Simulation summary

Calculations on Cr2Ir (Cmcm, no. 63) with r²SCAN yield a maximum first-shell bond length around chromium of 2.727 Å.

Calculations on TiCrRu5Ir (Amm2, no. 38) (at 4 GPa) with r²SCAN yield a maximum first-shell bond length around chromium of 2.751 Å and a ΔV/V of -1.331 %.

With r²SCAN, we obtain for Ti2Cr (Cmcm, no. 63) a maximum first-shell bond length around chromium of 2.464 Å.

With r²SCAN, we obtain for CrRh (Pmma, no. 51) (at 6 GPa) a maximum first-shell bond length around chromium of 2.706 Å and a ΔV/V of -2.025 %.